Calculated properties

According to HSE06, Si5Se7 (space group C2/m, #12) (remark: doubtful: it relaxed to a cell whose proportions differ from the given one's by over 8%) has a volume of 23.7 Å³ per atom.
According to r²SCAN, NiMoO3 (space group R-3, #148) (under biaxial strain of -2% in the (0001) plane) has a strain normal to the (0001) plane of 1.784 %.
At the LDA (VWN) level, BaHfBi2 (space group R-3m, #166) (+2% biaxial strain parallel to (0001), zero out-of-plane strain) shows a density of states within about 0.2 eV of the Fermi level of 0.259 states/eV per atom and a mean Fermi velocity of 5.041 10⁵ m/s.
According to r²SCAN, La5YAu4Ag2 (space group I4mm) has a lattice constant a of 5.314 Å, a lattice constant c of 22.54 Å, a density of 9.327 g/cm³ and a mean distance to the nearest neighbour of 3.197 Å.